{"compound": "orthorhombic B4P3Sb", "space_group": "No. 38", "method": "MN15", "calculated smallest direct gap [eV]": 2.726}
{"compound": "orthorhombic Pd2Al", "space_group": "No. 36", "method": "LDA", "electronic density of states near the Fermi level (within about 0.2 eV) [states/eV per atom]": 0.324}
{"compound": "orthorhombic Ti2PtPd", "space_group": "No. 65", "method": "HSE06", "electronic density of states near the Fermi level (within about 0.2 eV) [states/eV per atom]": 0.846, "Fermi velocity averaged over the Fermi surface [10⁵ m/s]": 4.410}
{"compound": "monoclinic MgCd3Te3S", "space_group": "No. 8", "method": "HSE06", "E_f [eV atom⁻¹]": -0.8}
{"compound": "tetragonal Ga4GeAs2Se", "space_group": "No. 121", "method": "GW (G₀W₀@HSE06)", "calculated smallest direct gap [eV]": 1.635}
{"compound": "CsRbTlInO4", "space_group": "P2/m", "method": "r2SCAN50", "calculated band-gap energy [eV]": 5.3}
{"compound": "orthorhombic BaMgCdGe2", "space_group": "No. 22", "method": "LDA", "electronic density of states near the Fermi level (within about 0.4 eV) [states/eV per atom]": 0.347, "highest Gamma-point phonon wavenumber of the calculated cell [cm^-1]": 246.4}
{"compound": "tetragonal ordered In0.8Ga0.2As", "space_group": "No. 82", "method": "HSE06", "electron band mass [m_0]": 0.03}
{"compound": "tetragonal MnBeZn2O4", "space_group": "No. 121", "system": "-2.4% uniaxial strain along [110]", "method": "CAM-B3LYP", "net magnetic moment μ [μB per atom]": 0.6}
{"compound": "cubic Nb6NiAu", "space_group": "No. 200", "method": "SevenNet-l3i5 (machine-learned potential)", "aggregate compressional wave velocity VP [km/s]": 5.106, "transverse sound velocity vt of the polycrystalline aggregate [km/s]": 2.202, "elastic-constant Debye temperature TD [K]": 285.8}
{"compound": "monoclinic Cd2Ge2AsP3", "space_group": "No. 5", "system": "+1% uniaxial strain along [100]", "method": "HSE06", "calculated smallest direct gap [eV]": 1.335, "elastic strain energy [meV atom⁻¹]": 0.590, "uniaxial stress (tension positive) [GPa]": 0.821}
{"compound": "Li4Ba2Ca2SbAs3", "space_group": "Cm", "method": "MACE-MPA-0 (machine-learned potential)", "transverse sound velocity vt of the polycrystalline aggregate [km/s]": 2.475, "elastic-constant Debye temperature TD [K]": 280.2}